Computed values

According to r2SCAN-D4//ωB97X-D3(BJ), the gas-phase dissociative electron attachment e⁻ + GeMe3(OSiMe3) → GeMe2(OSiMe3) + CH3⁻ (remark: not checked against measurements) has a thermochemical threshold at 0 K of 3.28 eV.
At the optB88-vdW//rev-vdW-DF2 level, the reaction Mo(NH)F3* → MoF3* + NH* on Mo/N-terminated β-Mo2N(001) (remark: the same calculation in rev-vdW-DF2 missed its lab check) shows an activation energy from the adsorbed reactant of 1.59 eV.
According to DFT (r2SCAN), an O atom (bonded to 1 In, 1 Ga and 2 Zn at 1.97 to 2.24 Å) in amorphous InGaZnO_x (In/Ga/Zn molar ratio 3/1/2) (quenched structure 5, no defects) (remark: such values missed their lab check; a learned potential made the glass) has a ¹⁷O quadrupolar coupling constant C_Q of 2.88 MHz and an asymmetry parameter η of the electric field gradient tensor of 0.51.
At the r2SCAN on r2SCAN+rVV10 geometries level, a C atom (bonded to 3 H and C; one of 4 alike) of intact adsorbed SiH3(NiPr2) on bare TiN(100) surface (adsorbed at a surface density of 0.86 × 10¹⁴ per cm²) shows a Bader charge on C in the ground state of 0.00 e and a range (max − min) of C 1s shifts over like atoms in the initial-state approximation of 0.12 eV.